| Compound | System | Method | Remark | Binding-energy shift of the Al 2p photoemission peak from its position in the defect-free material [eV] | Initial-state component of the aluminum 2p XPS chemical shift, referenced to the defect-free host [eV] | Screening contribution to the Al 2p binding-energy shift with respect to the pristine crystal [eV] |
|---|---|---|---|---|---|---|
| alpha-Al$_{2}$O$_{3}$ | Si substitutional on Al adjacent to a C substitutional on O, charge -1, atom: Al with 1 C at 1.86 Å and 5 O at 1.89 to 2.06 Å, 1.9 Å from the defect | r2SCAN ΔSCF | such values missed their lab check, which had only other elements | -1.76 | -1.51 | -0.25 |